{"formula": "FrK2TaO4", "sg": "I-42m", "xc": "GGA-PBEsol", "bulk modulus B [GPa]": 32}
{"formula": "trirutile zinc tantalate", "case": "+1.5% strain applied along the [001] axis", "xc": "HSE06+BSE", "589 nm refractive index with excitonic contributions included": 2.379}
{"formula": "Zr6PdSb", "sg": "Pm-3, no. 200", "xc": "rSCAN", "ΔHf [eV atom⁻¹]": -0.4}
{"formula": "InFeVBr6", "sg": "P312, no. 149", "xc": "SevenNet-l3i5 (machine-learned potential)", "remark": "not the ground state", "cell volume per atom [A^3/atom]": 31}
{"formula": "InGaPSb", "sg": "Pmm2", "xc": "HSE", "calculated Eg [eV]": 0.6}
{"formula": "NbMo4Si", "sg": "Amm2, no. 38", "case": "+2% strain applied along the [001] axis", "xc": "HSE", "cell volume per atom [A^3/atom]": 15}
{"formula": "HfAu2", "sg": "I4/mmm", "xc": "r2SCAN+rVV10", "cell volume per atom [A^3/atom]": 18}
{"formula": "Zn4SSeTe2", "sg": "Cm, no. 8", "case": "+1.5% strain applied along the [010] axis", "xc": "HSE", "calculated Eg [eV]": 1.3}